Computed values

- Mg₃Ti₂O₇ (Cmc2₁), under biaxial strain of +2.4% in the (001) plane: PW91 conduction-band effective mass 2.61 m_0
- GaB2N3 (Cmcm): r2SCAN+rVV10 conduction-band effective mass 0.52 m_0
- Pb₆SnSe₇ (I4/mmm): r²SCAN conduction-band effective mass 0.15 m_0
- Al₂SeS (Pmn2₁): WC (remark: doubtful) conduction-band effective mass 1.28 m_0